Calculated properties

Crystal; Space group; Method; Result
C₁₂H₁₀Cl₂N₂; P1̄; r2SCAN+rVV10; "elastic stiffness constant C24 -0.4 GPa; elastic stiffness constant C25 0.3 GPa; elastic stiffness constant C26 1.9 GPa; elastic stiffness constant C34 0.5 GPa; elastic stiffness constant C35 -5.3 GPa; elastic stiffness constant C36 0.6 GPa"
F₆GeSn; C2/c; r2SCAN meta-GGA; "elastic stiffness constant C44 22.4 GPa; elastic stiffness constant C55 29.5 GPa; elastic stiffness constant C66 15.3 GPa; elastic stiffness constant C15 -7.1 GPa; elastic stiffness constant C25 13.3 GPa; elastic stiffness constant C35 8.3 GPa"
BiCoZr₂; P2₁/m; r2SCAN meta-GGA; "elastic stiffness constant C11 182 GPa; elastic stiffness constant C12 56.9 GPa; elastic stiffness constant C13 73.0 GPa; elastic stiffness constant C22 162 GPa; elastic stiffness constant C23 87.8 GPa; elastic stiffness constant C33 162 GPa"
In₂Si₄Sr₃; C2/m; r2SCAN meta-GGA; "elastic stiffness constant C11 64.8 GPa; elastic stiffness constant C12 50.5 GPa; elastic stiffness constant C13 20.6 GPa; elastic stiffness constant C22 105 GPa; elastic stiffness constant C23 22.3 GPa; elastic stiffness constant C33 100 GPa"
CrW2TeO12; P1; r2SCAN meta-GGA; "elastic stiffness constant C44 60.7 GPa; elastic stiffness constant C55 61.0 GPa; elastic stiffness constant C66 118 GPa; elastic stiffness constant C14 -24.9 GPa; elastic stiffness constant C15 -1.7 GPa; elastic stiffness constant C16 -1.3 GPa"
C₃₀H₂₂Br₈Cd₂N₄O₁₂; P1̄; r2SCAN+rVV10; "elastic stiffness constant C24 0.6 GPa; elastic stiffness constant C25 1.1 GPa; elastic stiffness constant C26 -5.9 GPa; elastic stiffness constant C34 3.3 GPa; elastic stiffness constant C35 -3.2 GPa; elastic stiffness constant C36 -0.5 GPa"
Mg8NiSn2; Immm; r2SCAN meta-GGA; "elastic stiffness constant C11 93.7 GPa; elastic stiffness constant C12 36.9 GPa; elastic stiffness constant C13 29.5 GPa; elastic stiffness constant C22 64.6 GPa; elastic stiffness constant C23 37.5 GPa; elastic stiffness constant C33 76.2 GPa"
AuRhZn₂; P4/mmm; r2SCAN meta-GGA; "elastic stiffness constant C11 248 GPa; elastic stiffness constant C12 126 GPa; elastic stiffness constant C13 142 GPa; elastic stiffness constant C33 208 GPa; elastic stiffness constant C44 86.0 GPa; elastic stiffness constant C66 87.8 GPa"
K₄O₃Zn; P1̄; r2SCAN meta-GGA; "elastic stiffness constant C11 55.1 GPa; elastic stiffness constant C12 24.5 GPa; elastic stiffness constant C13 25.2 GPa; elastic stiffness constant C22 44.9 GPa; elastic stiffness constant C23 25.2 GPa; elastic stiffness constant C33 36.3 GPa"
FeMgO₆Si₂; C2/c; r2SCAN+U; "elastic stiffness constant C11 205 GPa; elastic stiffness constant C12 91.8 GPa; elastic stiffness constant C13 95.9 GPa; elastic stiffness constant C22 162 GPa; elastic stiffness constant C23 79.1 GPa; elastic stiffness constant C33 221 GPa"
Ba₂Bi₄CaIn₂; C2/m; r2SCAN+rVV10; "elastic stiffness constant C11 50.9 GPa; elastic stiffness constant C12 21.7 GPa; elastic stiffness constant C13 18.2 GPa; elastic stiffness constant C22 56.5 GPa; elastic stiffness constant C23 34.7 GPa; elastic stiffness constant C33 36.0 GPa"
La8Sn3Sb3; C2; r2SCAN+rVV10; "elastic stiffness constant C11 88.7 GPa; elastic stiffness constant C12 28.7 GPa; elastic stiffness constant C13 40.8 GPa; elastic stiffness constant C22 101 GPa; elastic stiffness constant C23 28.4 GPa; elastic stiffness constant C33 88.5 GPa"